Calculated properties

| Compound | Space group | Case | Functional | Result |
|---|---|---|---|---|
| Mg₂Ag₅Sn | Pbam | B interstitial defect (Bᵢ) | r²SCAN | binding energy of one added B atom -2.29 eV; volume that one added B atom takes up 13.0 Å³; change of the cell's net moment with one B atom added 0.00 μB |
| FeB₂O₄(001) surface | Pbcn | - | r²SCAN | surface energy 0.4 J/m² |